r²SCAN predicts that Mn2Sr2NaAs3 (Cmcm, orthorhombic) has a magnetic moment per atom of 0.00 μB per atom. r2SCAN+U predicts that BaCoInO4 (P21) has a cell volume per atom of 13.3 Å³/atom. r2SCAN+U predicts that CoMoF5 (I-4) has an energy gain ΔE of the spin-spiral (SS) state vs. the lowest collinear state of 2.4 meV per magnetic atom, a turn angle per unit length of the magnetic spiral of 401 ° per nm, a real-space periodicity of the spiral magnetic order of 9 Å and a canting angle from collinear alignment of the spin spiral's closest spins that rotate relative to each other of 41 degrees. r²SCAN gives VAl3O7 (C2, monoclinic) a magnetic moment per atom of 0.00 μB per atom.